First-principles data

We ran r2SCAN+rVV10 on V_S + Cl near the interface of amorphous SiO<sub>2</sub> on single-layer MoS<sub>2</sub> (interface 1, 1.5 Å deep in the monolayer MoS<sub>2</sub>) (remark: one site in one model; a broken-symmetry spin state; not checked against measurements) and found that its binding energy of Cl relative to a free Cl atom (positive if bound), charge state -1 before and after binding is 2.78 eV and its passivation energy relative to a free Cl atom (positive for binding), E<sub>F</sub> at the conduction-band edge of monolayer MoS<sub>2</sub> is 2.92 eV. When an O atom (bonded to 3 Ga; 2.68 Å from the defect) at an O vacancy holding two H (charge 0; as two H on metals; the missing O was bonded to 2 Ga and 1 Zn; nearest metals Ga at 1.7 Å, Ga at 2.9 Å, Ga at 3.1 Å, Zn at 3.6 Å and Ga at 3.7 Å) in Ga-Zn-O in the amorphous phase (Ga:Zn at. ratio 1:1) is calculated with HSE06 on r2SCAN geometries (remark: such values missed their lab check; a learned potential made the glass; includes a lasting rearrangement of the glass), the nuclear quadrupole coupling constant C_Q of ¹⁷O is 4.73 MHz. When the etch step F2(g) → F (on the site's own Si and its neighbour Si) + F (on the site's own Si), with the surface's Si-Si parted (the first reaction of F2 near the Si-Si back bond of (*Si)(*SiF)SiF2; once the site has reacted with 1 F2) on (110) surface of silicon with every outermost atom terminated by a single fluorine atom (lateral cell size: 1.25 nm²) is calculated with transition-state theory on r2SCAN+rVV10 (remark: this method missed its lab check on barriers; another bond may react more easily), the log10 of the elementary-step rate per free surface site in s⁻¹ from the gas at p = 1 Torr and T = 25 °C is 5.0, the log10 of the elementary-step rate per free surface site in s⁻¹ from the gas at p = 1 Torr and T = 250 °C is 4.3, the log10 of the elementary-step rate per free surface site in s⁻¹ from the gas at p = 1 Torr and T = 600 °C is 4.2, the log10 of the rate constant in s⁻¹ for passage from the adsorbed state through the TS at 25 °C is 11.5 and the log10 of the rate constant in s⁻¹ for passage from the adsorbed state through the TS at 250 °C is 11.8. When an F atom (bonded to Mo, and to Hf of the surface; one of 2 alike) of intact adsorbed MoF6 on HfO<sub>2</sub>(001) (monoclinic, aminated, 3.8 bridging NH<sub>2</sub> + 3.8 bridging OH per nm²) (θ = 0.95 nm⁻²) is calculated with PBEsol ΔSCF on r2SCAN+rVV10 geometries (remark: its lab check passed, but had no case like this; the surface is metastable, as it has a lower form; at best metastable, as a reacted form is lower), the F 1s binding energy (referenced to the vacuum level of the adsorbate-free surface, calibrated to one measured line) is 689.26 eV. We ran rev-vdW-DF2//r2SCAN+rVV10 on the reaction O-SiHCl2* + O3 → O-SiCl2(OOOH)* (oxidant's insertion; following O-H* + SiHCl3 → O-SiHCl2* + HCl; the grafted Si is bonded to one O of the surface) on α-cristobalite SiO2(101) with 4.9 single silanols per nm² (1.63 nm² cell) (remark: not checked against measurements) and found that its ΔE<sub>ads</sub> before reaction (negative if bound) is -0.22 eV, its reaction energy ΔE, separated reactants → product is -3.19 eV and its reaction energy relative to the separated reactants, product at the best site found is -3.46 eV. When H in an interstitial position adjacent to Ta incorporated on the Hf sublattice in HfZrO<sub>4</sub> [Pc] (ordered alloy, lowest-energy configuration for each charge state) is calculated with DFT-HSE06 (remark: the supercell may bias an open shell's anisotropy; not checked against measurements), the Fermi level above E<sub>V</sub> at which the stable charge state changes between -1 and -2, for a hydrostatic volume change of -1.5% is 4.982 eV, the Fermi level above E<sub>V</sub> at which the stable charge state changes between -1 and -2, for a hydrostatic volume change of +1.5% is 4.888 eV, the ε(-1/-2) − E<sub>VBM</sub> at -2% biaxial (001) strain is 5.067 eV, the defect level E(-1/-2) − E<sub>v</sub>, uniaxially stressed along [100] to -1% strain is 4.932 eV and the defect level E(-1/-2) − E<sub>v</sub>, uniaxially stressed along [100] to +1% strain is 4.925 eV. When antimony in place of an niobium atom in amorphous NbN (averaged over the different sites) is calculated with PBEsol on r2SCAN geometries (remark: not checked against measurements; a learned potential made the glass), the substitution energy with bulk Sb and bulk Nb as reference states is 4.15 eV. When gaseous Sn(OAc)2 (name: bis(acetato)tin) is calculated with G0W0@ωB97X-D3(BJ)//ωB97X-D3(BJ) (remark: not checked against measurements), the binding energy of occupied level 14, counted from the highest, with levels of like energy grouped is 24.3 eV, the binding energy of occupied level 15, counted from the highest, with levels of like energy grouped is 30.2 eV and the binding energy of occupied level 16, counted from the highest, with levels of like energy grouped is 33.3 eV. We ran rev-vdW-DF2 on the reaction AlCpI2* → AlI2* + (Cp)* on Al/Cu-terminated η2-CuAl(001) (axes b < c < a) and found that its Al-C bond length in the transition state (breaking bond) is 2.53 angstrom, its ν‡ (magnitude of the imaginary frequency, fixed slab) is 86 cm⁻¹, its q<sub>Bader</sub>(ads) at the TS is -1.23 e and its zero-point energy correction to the forward activation energy is -0.03 eV. We ran HISS on H at an interstitial site in amorphous In-Sn oxide (In:Sn = 9:1 at. ratio) (153-atom supercell, sample 6, E<sub>F</sub> at the CBM, referenced to ½H<sub>2</sub>) (remark: a learned potential made the glass; not checked against measurements) and found that its E<sub>form</sub> (q = +1, most stable site) is -1.64 eV and its minimum formation energy across sites in the -1 charge state, excluding non-hydride configurations at -1 is 0.81 eV. We ran r2SCAN+rVV10 on the reaction H(g) + H* → H2(g) (abstraction by a radical) at a surface C atom on H-covered diamond(110) (1.07 nm² cell) (remark: not checked against measurements) and found that its ΔE<sub>ads</sub> before reaction (negative if bound) is -0.12 eV, its net reaction energy including product desorption, from separated reactants to separated products is -0.48 eV, its energy change from separated reactants to products still adsorbed on the surface is -0.57 eV and its E<sub>des</sub> (product) is 0.09 eV. When the band of the rock of CH3 bonded to Si (the highest in wavenumber of 3 such; 2 modes per cell) at the reacting site after the step N-H* + SiMe3Cl → N-SiMe2Cl* + CH4 on β-Si<sub>3</sub>N<sub>4</sub>(0001) with surface densities of 6.0 nm⁻² for NH<sub>2</sub> and 6.0 nm⁻² for NH (slab model with a cell area of 1.5 nm²) is calculated with r2SCAN+rVV10 (remark: not checked against measurements; the product may have lower forms), the surface-normal component of the infrared intensity per cell is 4.6 km/mol.